Ge2Si3C3Sn2 (space group R3m)
functional: r2SCAN+rVV10
remark: doubtful: the k-mesh, or the interpolation on it, may be too coarse
density of states within about 0.2 eV of the Fermi energy: 0.072 states/eV per atom

Al3Mo (space group P4/mmm, #123), cell parameters taken from CoAl3
functional: PBEsol
density of states within about 0.2 eV of the Fermi energy: 0.547 states/eV per atom
mean carrier speed at the Fermi energy: 5.242 10⁵ m/s

PdCo2 (space group Immm, #71)
functional: PBE
density of states within about 0.2 eV of the Fermi energy: 1.103 states/eV per atom
mean carrier speed at the Fermi energy: 2.905 10⁵ m/s
spin polarization ratio near the Fermi energy: -75.64 %
maximum local spin moment: 1.799 Bohr magnetons

VNbO4, sheet
functional: LDA
density of states within about 0.2 eV of the Fermi energy: 0.613 states/eV per atom